Calculated properties

PBEsol gives the (010) surface of tantalum niobium nitride TaNb$_{2}$N$_{3}$ (Amm2) (7.3 Å thick film) a mean density of states in a window of roughly ±0.2 eV centred on E$_{F}$ of 0.546 states/eV per atom.

PBE predicts that a (100)-oriented film of indium monobismuthide (t ≈ 12 Å, outermost Bi atoms replaced with P) (remark: doubtful) has a mean density of states in a window of roughly ±0.2 eV centred on E$_{F}$ of 0.302 states/eV per atom.

r2SCAN predicts that a (001) film of HfC (about 12 Å thick) has a mean density of states in a window of roughly ±0.2 eV centred on E$_{F}$ of 0.127 states/eV per atom.

LDA gives a (0001) film of Ag (about 7 Å thick) (remark: doubtful) a mean density of states in a window of roughly ±0.2 eV centred on E$_{F}$ of 0.308 states/eV per atom.

WC gives the (110) surface of rock-salt NbC (Fm-3m) (12.6 Å film) a mean density of states in a window of roughly ±0.2 eV centred on E$_{F}$ of 0.443 states/eV per atom.

LDA gives the Co-Fe compound CoFe (Imma) a mean density of states in a window of roughly ±0.2 eV centred on E$_{F}$ of 0.776 states/eV per atom, a Fermi-surface average of v$_{F}$ of 3.424 10⁵ m/s, an electron spin polarization in an energy window around E$_{F}$ of -59.99 % and a maximum local spin moment of 2.618 μ_B. When CoFe (Pm-3m) is measured, the ordered moment is 2.9 μB (for Fe).

rev-vdW-DF2 gives the (001) surface of hafnium tantalum carbide HfTa$_{2}$C$_{3}$ (I4/mmm) (6.7 Å thick film) (remark: doubtful: the k-mesh, or the interpolation on it, may be too coarse) a mean density of states in a window of roughly ±0.2 eV centred on E$_{F}$ of 0.236 states/eV per atom.

PBEsol gives the (10$\bar{1}$0) surface of chromium iron telluride CrFeTe$_{2}$ (P$\bar{3}$m1) (3.5 Å thick film) (remark: doubtful) a mean density of states in a window of roughly ±0.2 eV centred on E$_{F}$ of 0.808 states/eV per atom.

r2SCAN gives the (010) surface of Au-Ag-Sn compound Au$_{2}$AgSn (Cmcm) (10.2 Å thick film) (remark: doubtful) a mean density of states in a window of roughly ±0.2 eV centred on E$_{F}$ of 0.360 states/eV per atom.

PBEsol predicts that wolfram has a mean density of states in a window of roughly ±0.2 eV centred on E$_{F}$ of 0.454 states/eV per atom and a Fermi-surface average of v$_{F}$ of 8.181 10⁵ m/s.

r2SCAN gives the niobium titanium oxide NbTiO$_{4}$ (I$\bar{4}$m2) a mean density of states in a window of roughly ±0.2 eV centred on E$_{F}$ of 0.432 states/eV per atom, an electron spin polarization in an energy window around E$_{F}$ of 76.05 % and a maximum local spin moment of 0.372 μ_B.

PBEsol predicts that a (100)-oriented film of Fe-Co-Ni compound Fe$_{2}$Co$_{4}$Ni (thickness t ≈ 10 Å (ordered-cell indices), Mn substitution at the outermost Co sites) has a mean density of states in a window of roughly ±0.2 eV centred on E$_{F}$ of 1.192 states/eV per atom, an electron spin polarization in an energy window around E$_{F}$ of -55.20 % and a maximum local spin moment of 3.404 μ_B.